Calculated properties

Task: estimate the r2SCAN-D4//ωB97X-D3(BJ) result for the gas-phase dissociative ionization e⁻ + SbMe2(NEtMe) → SbMe(NEtMe)⁺ + CH3 + 2 e⁻ (remark: not checked against measurements).
Answer: thermodynamic energy threshold E<sub>thr</sub> at 0 K 8.47 eV

Task: estimate the r2SCAN-D4//ωB97X-D3(BJ) result for the reaction PCl<sub>2</sub>(NiPr<sub>2</sub>)(g) + e⁻ → PCl(NiPr<sub>2</sub>)(g) + Cl⁻(g) (remark: not checked against measurements).
Answer: thermodynamic energy threshold E<sub>thr</sub> at 0 K -0.12 eV

Q: What does r2SCAN-D4//ωB97X-D3(BJ) give for the gas-phase dissociative electron attachment e⁻ + Mg(OH)(acac) → Mg(acac) + OH⁻ (acac: acetylacetonato) (remark: not checked against measurements)?
A: The thermodynamic energy threshold E<sub>thr</sub> at 0 K is 3.10 eV.

Q: What does CCSD(T)//ωB97X-D3(BJ) give for the gas-phase dissociative ionization e⁻ + SeCl(NHtBu) → Se(NHtBu) + Cl⁺ + 2 e⁻ (remark: not checked against measurements)?
A: The thermodynamic energy threshold E<sub>thr</sub> at 0 K is 15.43 eV.

Task: estimate the ωB97M-V//ωB97X-D3(BJ) result for the gas-phase dissociative electron attachment e⁻ + Mg(EtCp)(OH) → Mg(EtCp) + OH⁻ (remark: not checked against measurements).
Answer: thermodynamic energy threshold E<sub>thr</sub> at 0 K 3.03 eV

Task: estimate the PBE0-D3(BJ)//ωB97X-D3(BJ) result for the gas-phase dissociative electron attachment e⁻ + NbCl4(NHtBu) → NbCl4 + NHtBu⁻ (remark: not checked against measurements).
Answer: thermodynamic energy threshold E<sub>thr</sub> at 0 K 1.99 eV

Task: estimate the CCSD(T)//ωB97X-D3(BJ) result for the gas-phase ion-pair formation e⁻ + NEtMe2 → NMe2⁺ (rearranged) + C2H5⁻ + e⁻ (parent molecule: ethyldimethylamine) (remark: not checked against measurements).
Answer: thermodynamic energy threshold E<sub>thr</sub> at 0 K 9.27 eV

Q: What does PBE0-D3(BJ)//ωB97X-D3(BJ) give for dissociative electron ionisation of isolated Fe(CO)<sub>4</sub>(N<sub>2</sub>) (products: Fe(CO)<sub>4</sub>, N<sub>2</sub>⁺, 2 e⁻) (remark: the double hybrid and the other functionals disagree; a ground state's spin is unsure)?
A: The thermodynamic energy threshold E<sub>thr</sub> at 0 K is 16.20 eV.

Q: What does CCSD(T)//ωB97X-D3(BJ) give for the gas-phase dissociative electron attachment e⁻ + MoO2Cl(NMe2) → MoO2Cl + NMe2⁻ (remark: not checked against measurements; some of this molecule's thresholds have a large triples correction)?
A: The thermodynamic energy threshold E<sub>thr</sub> at 0 K is 3.25 eV.

Q: What does PBE0-D3(BJ)//ωB97X-D3(BJ) give for the gas-phase dissociative ionization e⁻ + MgCp2(OH2) → MgCp2⁺ + H2O + 2 e⁻ (remark: not checked against measurements)?
A: The thermodynamic energy threshold E<sub>thr</sub> at 0 K is 8.02 eV.

Task: estimate the CCSD(T)//ωB97X-D3(BJ) result for the gas-phase dissociative electron attachment e⁻ + Si(CH2SiMe3)F3 → SiF3 + CH2SiMe3⁻ (remark: not checked against measurements).
Answer: thermodynamic energy threshold E<sub>thr</sub> at 0 K 3.52 eV

Task: estimate the PBE0-D3(BJ)//ωB97X-D3(BJ) result for the gas-phase dissociative electron attachment e⁻ + Ga(OH)(Me-amd)2 → Ga(OH)(Me-amd) + Me-amd⁻ (Me-amd: N,N'-dimethylacetamidinato) (remark: not checked against measurements).
Answer: thermodynamic energy threshold E<sub>thr</sub> at 0 K 2.00 eV

Task: estimate the ωB97M-V//ωB97X-D3(BJ) result for the gas-phase dissociative electron attachment e⁻ + MoCl3(NCMe)2 → MoCl2(NCMe)2⁻ (rearranged) + Cl (NCMe: acetonitrile) (remark: not checked against measurements).
Answer: thermodynamic energy threshold E<sub>thr</sub> at 0 K 1.76 eV

Q: What does r2SCAN-D4//ωB97X-D3(BJ) give for dissociative electron capture by gaseous TaCl<sub>4</sub>(NiPr<sub>2</sub>) to form the TaCl<sub>4</sub>⁻ anion and neutral NiPr<sub>2</sub> (remark: not checked against measurements; a ground state's spin is unsure)?
A: The thermodynamic energy threshold E<sub>thr</sub> at 0 K is 1.44 eV.

Q: What does PBE0-D3(BJ)//ωB97X-D3(BJ) give for the gas-phase dissociative electron attachment e⁻ + Sc(NH2)(OiPr)2 → Sc(NH2)(OiPr)⁻ + OiPr (remark: not checked against measurements)?
A: The thermodynamic energy threshold E<sub>thr</sub> at 0 K is 4.32 eV.

Task: estimate the CCSD(T)//ωB97X-D3(BJ) result for the gas-phase dissociative ionization e⁻ + Ge(allyl)Cl3 → Ge(allyl)Cl2 + Cl⁺ + 2 e⁻ (remark: not checked against measurements).
Answer: thermodynamic energy threshold E<sub>thr</sub> at 0 K 16.91 eV

Task: estimate the CCSD(T)//ωB97X-D3(BJ) result for the gas-phase dissociative electron attachment e⁻ + Si(nPr)(OMe)3 → Si(nPr)(OMe)2⁻ + OCH3 (remark: not checked against measurements).
Answer: thermodynamic energy threshold E<sub>thr</sub> at 0 K 4.09 eV

Task: estimate the CCSD(T)//ωB97X-D3(BJ) result for the gas-phase dissociative electron attachment e⁻ + Hdmamp → dmamp⁻ + H (parent molecule: 1-dimethylamino-2-methyl-2-propanol, dmamp: 1-dimethylamino-2-methyl-2-propoxyl radical) (remark: not checked against measurements).
Answer: thermodynamic energy threshold E<sub>thr</sub> at 0 K 2.49 eV

Q: What does CCSD(T)//ωB97X-D3(BJ) give for the gas-phase dissociative electron attachment e⁻ + Ti(NH2)3(NMe2) → Ti(NH2)2(NMe2) + NH2⁻ (remark: not checked against measurements)?
A: The thermodynamic energy threshold E<sub>thr</sub> at 0 K is 3.14 eV.

Task: estimate the PBE0-D3(BJ)//ωB97X-D3(BJ) result for the gas-phase ion-pair formation e⁻ + Te(tBu)Cl → Te(tBu)⁺ + Cl⁻ + e⁻ (remark: not checked against measurements).
Answer: thermodynamic energy threshold E<sub>thr</sub> at 0 K 7.13 eV

Task: estimate the B2GP-PLYP-D3(BJ)//ωB97X-D3(BJ) result for the gas-phase dissociative ionization e⁻ + As(NH2)(OtBu)2 → As(OtBu)2⁺ + NH2 + 2 e⁻ (remark: not checked against measurements).
Answer: thermodynamic energy threshold E<sub>thr</sub> at 0 K 9.31 eV

Task: estimate the CCSD(T)//ωB97X-D3(BJ) result for the gas-phase dissociative electron attachment e⁻ + PMe2(OSiMe3) → PMe2⁻ + OSiMe3 (remark: not checked against measurements).
Answer: thermodynamic energy threshold E<sub>thr</sub> at 0 K 3.74 eV

Q: What does r2SCAN-D4//ωB97X-D3(BJ) give for the gas-phase ion-pair formation e⁻ + TeCl(NEt2) → TeCl⁻ + NEt2⁺ (rearranged) + e⁻ (remark: not checked against measurements)?
A: The thermodynamic energy threshold E<sub>thr</sub> at 0 K is 4.79 eV.

Task: estimate the r2SCAN-D4//ωB97X-D3(BJ) result for the gas-phase dissociative ionization e⁻ + CoEt(CO)4 → Co(CO)4⁺ + C2H5 + 2 e⁻ (remark: not checked against measurements; the double hybrid and the other functionals disagree; a ground state's spin is unsure).
Answer: thermodynamic energy threshold E<sub>thr</sub> at 0 K 9.66 eV

Task: estimate the PBE0-D3(BJ)//ωB97X-D3(BJ) result for the gas-phase dissociative ionization e⁻ + MnCp(CO)2(PH3) → MnCp(CO)(PH3)⁺ + CO + 2 e⁻ (remark: not checked against measurements; a ground state's spin is unsure).
Answer: thermodynamic energy threshold E<sub>thr</sub> at 0 K 7.87 eV

Q: What does B2GP-PLYP-D3(BJ)//ωB97X-D3(BJ) give for the gas-phase dissociative ionization e⁻ + MnCp(CO)2(OH2) → MnCp(CO)(OH2)⁺ + CO + 2 e⁻ (remark: not checked against measurements)?
A: The thermodynamic energy threshold E<sub>thr</sub> at 0 K is 7.77 eV.

Task: estimate the CCSD(T)//ωB97X-D3(BJ) result for the gas-phase ion-pair formation e⁻ + SiF(OMe)3 → Si(OMe)3⁺ + F⁻ + e⁻ (remark: not checked against measurements).
Answer: thermodynamic energy threshold E<sub>thr</sub> at 0 K 9.80 eV

Q: What does r2SCAN-D4//ωB97X-D3(BJ) give for the gas-phase dissociative ionization e⁻ + BMe2(NiPr2) → BMe(NiPr2)⁺ + CH3 + 2 e⁻ (remark: not checked against measurements)?
A: The thermodynamic energy threshold E<sub>thr</sub> at 0 K is 9.14 eV.

Task: estimate the r2SCAN-D4//ωB97X-D3(BJ) result for the gas-phase dissociative ionization e⁻ + Hf(NMe2)(OH)3 → Hf(OH)3 + NMe2⁺ (rearranged) + 2 e⁻ (remark: not checked against measurements).
Answer: thermodynamic energy threshold E<sub>thr</sub> at 0 K 9.72 eV

Task: estimate the CCSD(T)//ωB97X-D3(BJ) result for the gas-phase ion-pair formation e⁻ + RuCpH(CO) → RuCpH⁻ + CO⁺ + e⁻ (remark: not checked against measurements; some of this molecule's thresholds have a large triples correction; a ground state's spin is unsure).
Answer: thermodynamic energy threshold E<sub>thr</sub> at 0 K 15.57 eV

Q: What does B2GP-PLYP-D3(BJ)//ωB97X-D3(BJ) give for the gas-phase dissociative ionization e⁻ + Sb(OH)(OiPr)2 → Sb(OiPr)2⁺ + OH + 2 e⁻ (remark: not checked against measurements)?
A: The thermodynamic energy threshold E<sub>thr</sub> at 0 K is 10.41 eV.

Q: What does PBE0-D3(BJ)//ωB97X-D3(BJ) give for the gas-phase dissociative ionization e⁻ + La(SiMe3)Cl2 → La(SiMe3)Cl + Cl⁺ + 2 e⁻ (remark: not checked against measurements)?
A: The thermodynamic energy threshold E<sub>thr</sub> at 0 K is 18.36 eV.